Compound  Case  Functional  Remark  Result
α-cristobalite SiO2(101) with 2.4 OSiMe3 and 2.4 OH per nm²  O atom (in C2H4O; bonded to C, and to Si of the surface; accepting an H bond from O) of reacted MeCHO (turned into C3H7O (with CH3 from the slab, on Si)), coverage 0.61 per nm²  r2SCAN+rVV10  one of several forms of this termination; other products may be lower  d(O–C) 1.44 Å; d(O–Si_surf) 1.66 Å; H···acceptor distance of the hydrogen bond accepted from O 2.03 Å; z coordinate relative to the highest non-hydrogen atom of the slab without adsorbate -1.1 Å
(OH + H)/Si(100)-(2×1) (one pair per dimer, all OH on one side of the row)  O atom (in C4H8O; bonded to C, and to Si of the surface) of reacted butanal (inserted into a surface Si-Si bond), surface coverage 0.85 nm⁻²  r2SCAN+rVV10  other products may be lower  d(O–C) 1.43 Å; d(O–Si_surf) 1.64 Å; z coordinate relative to the highest non-hydrogen atom of the slab without adsorbate -0.5 Å